Crystal; Case; Functional; Remark; Result
clean (100) surface of tungsten; one impact of a neutral 8 eV He atom, incident along the normal, on a line that passes 0.77 Å from W at the top and 1.23 Å from W 1.5 Å below the top, slab at 0 K, depths below the host's highest atom, negative above it; r²SCAN molecular dynamics; one trajectory, not a mean; "kinetic energy of the projectile (at 0.7 fs) 7.97 eV; kinetic energy of the projectile (at 4 fs) 7.88 eV; kinetic energy of the projectile (at 7.3 fs) 7.68 eV; kinetic energy of the projectile (at 10.8 fs) 6.78 eV; kinetic energy of the projectile (at 14.6 fs) 1.97 eV; kinetic energy of the projectile (at 16 fs) 3.40 eV"
clean (111) surface of platinum; one impact of a neutral 6.8 eV Xe atom, incident at 45° from the normal, on a line that passes 1.61 Å from Pt at the top and 1.20 Å from Pt at the top, slab at 0 K, depths below the host's highest atom, negative above it; r²SCAN molecular dynamics; one trajectory, not a mean; "kinetic energy of the projectile (at 108.4 fs) 4.73 eV; kinetic energy of the projectile (at 133.7 fs) 4.16 eV; kinetic energy of the projectile (at 187.5 fs) 4.07 eV; kinetic energy of the projectile (at 239.9 fs) 4.35 eV; kinetic energy of the projectile (at 316.7 fs) 4.35 eV; kinetic energy of the projectile (at 368.3 fs) 4.30 eV"
graphite (0001) substrate; one impact of a neutral 48 eV Ar atom, incident along the normal, on a line that passes 0.70 Å from C at the top and 0.72 Å from C at the top, slab at 0 K, depths below the host's highest atom, negative above it; r²SCAN molecular dynamics; one trajectory, not a mean; "kinetic energy of the projectile (at 34.9 fs) 2.41 eV; kinetic energy of the projectile (at 70.6 fs) 0.33 eV; kinetic energy of the projectile (at 102.9 fs) 8.11 eV; kinetic energy of the projectile (at 113.1 fs) 8.86 eV; kinetic energy of the projectile (at 122.9 fs) 8.95 eV; kinetic energy of the projectile (at 141.9 fs) 8.92 eV"
(2×1)-reconstructed silicon (100) surface with one fluorine atom bonded to each dimer atom; one impact of a neutral 35 eV Ar atom, incident along the normal, on a line that passes 1.31 Å from Si 2.5 Å below the top and 0.63 Å from Si 3.9 Å below the top, slab at 0 K, depths below the host's highest atom, negative above it; r²SCAN molecular dynamics; one trajectory, not a mean; "kinetic energy of the projectile (at 31.4 fs) 32.29 eV; kinetic energy of the projectile (at 36.7 fs) 29.52 eV; kinetic energy of the projectile (at 59.6 fs) 6.92 eV; kinetic energy of the projectile (at 69.5 fs) 2.16 eV; kinetic energy of the projectile (at 237.8 fs) 0.98 eV; kinetic energy of the projectile (at 360.8 fs) 0.18 eV"
fluorinated (-111) facet of m-HfO₂ carrying 18.3 F per nm²; one impact of a neutral 15 eV Ar atom, incident along the normal, on a line that passes 1.14 Å from F 1.0 Å above the top and 1.30 Å from Hf 0.5 Å below the top, slab at 0 K, depths below the host's highest atom, negative above it; r²SCAN molecular dynamics; "the total energy wasn't well conserved; one trajectory, not a mean"; "kinetic energy of the projectile (at 82.1 fs) 1.16 eV; kinetic energy of the projectile (at 127.1 fs) 2.24 eV; kinetic energy of the projectile (at 145.1 fs) 2.41 eV; kinetic energy of the projectile (at 163.1 fs) 2.48 eV; kinetic energy of the projectile (at 199.1 fs) 2.50 eV"